First-principles data

MACE-MPA-0 (machine-learned potential) predicts that Ti3Si5C8 in P3m1, no. 156 has a bulk elastic modulus of 178 GPa. In experiments on GaS (P63/mmc), the bulk modulus is 37 GPa. HSE06+D3(BJ) predicts that GaS in Cm, no. 8 has a bulk elastic modulus of 41 GPa. MACE-MPA-0 (machine-learned potential) predicts that Hf2FeCoNi5 in P-1, no. 2 has a bulk elastic modulus of 174 GPa. PET-MAD-S 1.6 (machine-learned potential) gives Hf2Ta4SiGe3 in Amm2 a bulk elastic modulus of 160 GPa. GGA-PBEsol gives ordered LaP0.5As0.5 in P4/mmm, no. 123 a bulk elastic modulus of 75 GPa. MACE-MPA-0 (machine-learned potential) gives NbCrP in P-62m, no. 189 a bulk elastic modulus of 267 GPa. GGA-PBEsol gives Au4Cu2Li2Zn in C2/m a bulk elastic modulus of 114 GPa. r²SCAN gives Cs2MgBr4 in I4/mmm a bulk elastic modulus of 17 GPa.